Calculated properties

According to PBEsol+DMFT, a Mn substitutional on Ru in NaCa3RuO6 (No. 167) (1 out of 4) (remark: not the ground state) has a largest lasting moment of a d shell in the paramagnet of 2.954 μB and a largest instantaneous moment of a d shell of 3.182 μB. According to PBEsol+DMFT, Co (Fm-3m) has a largest lasting moment of a d shell in the paramagnet of 0.613 μB and a largest instantaneous moment of a d shell of 1.577 μB. According to PBEsol+DMFT, F substituting for B in Co2B (I4/mcm) (1 in 8) has a largest lasting moment of a d shell in the paramagnet of 0.731 μB and a largest instantaneous moment of a d shell of 1.589 μB. According to PBEsol+DMFT, a neutral Co-on-Y antisite defect (next to 8 Ni) in Y3CoNi2 (No. 123) (24-atom host supercell) has a largest lasting moment of a d shell in the paramagnet of 0.912 μB and a largest instantaneous moment of a d shell of 1.637 μB.